Simulation summary

Formula & Symmetry & System & Functional & Minimum Ag–P interatomic distance in charge state +1 [Å] & Ag off-site displacement, q = +1 [Å] & Minimum Ag–P interatomic distance in charge state 0 [Å] & Ag off-site displacement, q = 0 [Å] & Minimum Ag–P interatomic distance in charge state -1 [Å] & Ag off-site displacement, q = -1 [Å] \\
\hline
Ga3AlP4 & P-43m & Ag replacing Al, ordered phase of the alloy & HSE & 2.48 & 0.01 & 2.42 & 0.09 & 2.43 & 0.02 \\